1. LaAgTe2 (P-421m): MACE-MPA-0+D3(BJ) (machine-learned potential) Hill shear modulus 15.52 GPa, VRH Young's modulus 40.27 GPa, C11 49.69 GPa, C12 28.06 GPa, C13 24.49 GPa, C33 45.86 GPa
2. ordered In0.25Al0.75P (Amm2, No. 38): r2SCAN maximum distance from In to its first-shell neighbors 2.518 Å
3. cobalt aluminum indium germanide (Co4AlIn2Ge) (Pmmm, No. 47): PBEsol volume per atom 13.2 Å³ per atom
4. ordered In0.25Ga0.75N (P-4m2, No. 115): PBEsol on HSE06 bands+SOC μh,ab (300 K) 76.71 cm²/Vs, hole mobility along the c axis at 300 K 61.28 cm²/Vs, hole mobility along the stress direction at 300 K 76.71 cm²/Vs, average μh normal to the stress axis at 300 K 69.00 cm²/Vs
5. gamma-MoC (P-6m2, No. 187), +1% biaxial strain in the (0001) plane: HSE03 lowest ω_opt(Γ) (< 0 if imaginary) 527.4 cm^-1
6. ordered CsLiSe0.5Te0.5 (P4mm, No. 99): SCAN0 theoretical minimum direct band gap 4.039 eV
7. lithium niobium oxide (LiNb3O8) (Cm, No. 8): PBEsol Hill shear modulus 47.27 GPa, VRH Young's modulus 125.6 GPa, ν_VRH 0.328, isotropic aggregate VP 6.536 km s⁻¹, polycrystalline transverse sound velocity 3.306 km s⁻¹, θD^el 466.5 K
8. silver gold sulfide (Ag3AuS2) (R32, No. 155): TPSSh theoretical bandgap 1.90 eV